First-principles data

crystal; system; theory; remark; result
amorphous InGaZnO4 of low density (5.24 g/cm³); In atom (bonded to 5 O at 2.08 to 2.30 Å), defect-free, quenched sample 5; r²SCAN; "such values missed their lab check, which had only other elements; a learned potential made the glass"; "C_Q(¹¹⁵In) -195 MHz; ηQ 0.74"
amorphous In2O3; "In atom (neighbours O at 2.10, 2.18, 2.22 and 2.32 Å; H at 1.78 Å; nearest metal In at 3.27 Å; 1.77 Å from the defect) at an O vacancy holding one H (charge +1; as H on metal; the missing O was bonded to 4 In; nearest metals In at 1.8 Å, In at 2.6 Å, In at 2.6 Å, In at 3.6 Å and In at 3.6 Å)"; r²SCAN; "such values missed their lab check, which had only other elements; a learned potential made the glass; includes a lasting rearrangement of the glass"; "C_Q(¹¹⁵In) -317 MHz; ηQ 0.22"
amorphous In-Zn-O with In:Zn = 5:1; "In atom (bonded to 5 O; to 6 O without the defect; 2.32 Å from the defect) at an O vacancy (charge +2; the missing O was bonded to 4 In; nearest metals In at 2.1 Å, In at 2.2 Å, In at 2.3 Å, In at 2.3 Å and In at 3.4 Å)"; r²SCAN; "such values missed their lab check, which had only other elements; a learned potential made the glass; includes a lasting rearrangement of the glass"; "C_Q(¹¹⁵In) -222 MHz; ηQ 0.77"
amorphous oxide with a metal composition of In:Ga:Zn = 5:1:3; "In atom (bonded to 6 O; 2.52 Å from the defect) at interstitial H (charge -1; as a hydroxyl; nearest metals Zn at 2.4 Å, In at 2.5 Å, In at 2.6 Å, In at 2.9 Å and In at 3.1 Å)"; LAK on r2SCAN geometries; "such values missed their lab check, which had only other elements; a learned potential made the glass; it may ionize in a larger cell; metals trap two of the electrons, and in HSE06 such forms are almost never as stable as charge +1; includes a lasting rearrangement of the glass; the sign means little, as η is near 1"; C_Q(¹¹⁵In) -93 MHz
amorphous In-Ga-O with In:Ga = 3:1; "In atom (bonded to 5 O; 3.26 Å from the defect) at an O vacancy holding two H (charge 0; as two H on metals; the missing O was bonded to 3 In; nearest metals In at 1.9 Å, In at 2.1 Å, In at 2.1 Å, In at 3.7 Å and In at 3.7 Å)"; HSE06 on r2SCAN geometries; "such values missed their lab check, which had only other elements; a learned potential made the glass"; C_Q(¹¹⁵In) 219 MHz
amorphous oxide with a metal composition of In:Ga:Zn = 2:2:1; In atom (bonded to 5 O at 1.98 to 2.29 Å), pristine structure from quench run 7; r²SCAN; "such values missed their lab check, which had only other elements; a learned potential made the glass"; "C_Q(¹¹⁵In) -229 MHz; ηQ 0.46"
amorphous oxide with a metal composition of In:Ga:Zn = 1:2:1; In atom (bonded to 6 O at 2.14 to 2.36 Å), pristine structure from quench run 2; HSE06 on r2SCAN geometries; "such values missed their lab check, which had only other elements; a learned potential made the glass"; C_Q(¹¹⁵In) 261 MHz
amorphous oxide with a metal composition of In:Ga:Zn = 1:3:6; "In atom (with a share of the trapped electrons; neighbours O at 2.13, 2.14, 2.17 and 2.52 Å; nearest metal Ga at 2.73 Å; 2.66 Å from the defect) at interstitial H (charge -1; as a hydroxyl; nearest metals Ga at 2.4 Å, Zn at 2.6 Å, In at 2.7 Å, In at 2.7 Å and Zn at 3.0 Å)"; HSE06 on r2SCAN geometries; "such values missed their lab check, which had only other elements; a learned potential made the glass; metals trap two of the electrons, and in HSE06 such forms are almost never as stable as charge +1"; "C_Q(¹¹⁵In) 349 MHz; ηQ 0.38"
amorphous oxide with a metal composition of In:Ga:Zn = 4:2:3; "In atom (bonded to 5 O; 3.93 Å from the defect) at an O vacancy holding one H (charge -1; as H on metal; the missing O was bonded to 2 In and 2 Zn; nearest metals Zn at 1.8 Å, Zn at 1.9 Å, In at 2.1 Å, In at 2.5 Å and Zn at 3.6 Å)"; HSE06 on r2SCAN geometries; "such values missed their lab check, which had only other elements; a learned potential made the glass; it may ionize in a larger cell; metals trap two of the electrons, and in HSE06 such forms are almost never as stable as charge +1"; C_Q(¹¹⁵In) 200 MHz
amorphous oxide with a metal composition of In:Ga:Zn = 2:1:3; "In atom (with a share of the trapped electrons; neighbours O at 2.19, 2.31, 2.38 and 2.46 Å; nearest metal Zn at 3.14 Å; 3.68 Å from the defect) at interstitial H (charge -1; as a hydroxyl; nearest metals In at 2.5 Å, Zn at 2.7 Å, In at 2.8 Å, In at 2.8 Å and In at 3.1 Å)"; HSE06 on r2SCAN geometries; "such values missed their lab check, which had only other elements; a learned potential made the glass; it may ionize in a larger cell; metals trap two of the electrons, and in HSE06 such forms are almost never as stable as charge +1; includes a lasting rearrangement of the glass"; "C_Q(¹¹⁵In) -172 MHz; ηQ 0.80"
amorphous In-Ga-Zn oxide (In:Ga:Zn = 2:1:2); "In atom (with a share of the trapped electrons; neighbours O at 2.10, 2.23, 2.36 and 2.37 Å; nearest metal Zn at 2.81 Å; 5.36 Å from the defect) at interstitial H (charge -1; as a hydroxyl; nearest metals Ga at 2.5 Å, Ga at 2.6 Å, Zn at 2.7 Å, Zn at 2.7 Å and Zn at 3.0 Å)"; LAK on r2SCAN geometries; "such values missed their lab check, which had only other elements; a learned potential made the glass; it may ionize in a larger cell; metals trap two of the electrons, and in HSE06 such forms are almost never as stable as charge +1; includes a lasting rearrangement of the glass"; "C_Q(¹¹⁵In) -323 MHz; ηQ 0.58"
amorphous In-Ga-Zn oxide (In:Ga:Zn = 5:1:6); "In atom (with a share of the trapped electrons; neighbours O at 2.11, 2.14, 2.22 and 2.28 Å; nearest metal In at 3.09 Å; 3.44 Å from the defect) at interstitial H (charge -1; as a hydroxyl; nearest metals In at 2.5 Å, In at 2.6 Å, Zn at 2.6 Å, Zn at 2.7 Å and In at 2.9 Å)"; HSE06 on r2SCAN geometries; "such values missed their lab check, which had only other elements; a learned potential made the glass; it may ionize in a larger cell; metals trap two of the electrons, and in HSE06 such forms are almost never as stable as charge +1; includes a lasting rearrangement of the glass; the sign means little, as η is near 1"; "C_Q(¹¹⁵In) 175 MHz; ηQ 0.97"